- low-cristobalite SiO<sub>2</sub>(101) (single-silanol coverage: 4.9 nm⁻²), band of the torsion of OH2 bonded to La (mixed with the torsion of OH bonded to Si; one mode per cell) at the reacting site before the step La-O-H* + HfCl4 → La-O-HfCl3* + HCl (earlier: LaCp3 binds at O-H and loses Cp as CpH, then H2O replaces the grafted group's Cp with OH, releasing CpH (twice)), cell area 1.6 nm²: rev-vdW-DF2 (remark: such values missed their lab check in r2SCAN+rVV10; other bonds also changed, which the equation doesn't show; less sure, as it couples to atoms that were held) harmonic vibrational frequency 418 cm-1